Computed values

We ran rev-vdW-DF2 on PoBiBr in P3m1 (+3% uniaxial strain along [11-20]) and found that its average electron effective mass is 0.12 m0.
We ran DFT-HSE06 on Ga6PAs5 in C2 (+2% uniaxial strain along [100]) and found that its average electron effective mass is 0.07 m0.
When C7H5P in Pc is calculated with DFT-r2SCAN, the average electron effective mass is 2.35 m0.
When ZnInGaSe3Te in P1 (uniaxially strained by -2.4% along [100]) is calculated with PBEsol+D3(BJ), the average electron effective mass is 0.13 m0.
We ran DFT-HSE06 on C14H18Br2At2N2 in P-1 (remark: doubtful) and found that its average electron effective mass is 4.20 m0.
In the lab, SiO2 (amorphous) shows an electron mass of 0.5 m_e (film, tunnelling effective mass, thermally grown thin oxide, Fowler-Nordheim tunnelling). When orthorhombic tridymite (silicon(IV) oxide) in C2221 (under +1.8% shear between [001] and [100]) is calculated with DFT-HSE06, the average electron effective mass is 0.57 m0.
We ran r2SCAN+D3(BJ) on In5SbS9 in P31m and found that its average electron effective mass is 0.62 m0.
When Al6AsP5 in Cm is calculated with DFT-PBEsol (remark: doubtful), the average electron effective mass is 0.31 m0.
We ran mBJ on monoclinic hafnium(IV) oxide in P21/c (-2.25% (001) biaxial strain, out-of-plane dimension fixed) and found that its average electron effective mass is 1.22 m0.
When BaCaHf2O6 (barium calcium hafnium oxide) in Fm-3m is calculated with DFT (LDA), the average electron effective mass is 0.47 m0.
When ZnAt2 in I-42d is calculated with DFT-PBEsol, the average electron effective mass is 0.16 m0.
We ran DFT-PBEsol on SrTa2O6 (strontium metatantalate) in C2/m ((100) biaxial strain, ε = +1.5%) and found that its average electron effective mass is 1.12 m0.
When RhTeCl in C2/m is calculated with r2SCAN+rVV10 (remark: doubtful), the average electron effective mass is 0.47 m0.
When In2PbCl2Br2 in C2/m ((001) biaxial strain, ε = +1.2%) is calculated with rVV10, the average electron effective mass is 0.48 m0.
When a sheet of ordered MoS1.5Te0.5 is calculated with DFT (LDA), the average electron effective mass is 0.60 m0.
We ran rev-vdW-DF2 on Mo2O2ICl7 in P1 and found that its average electron effective mass is 1.26 m0.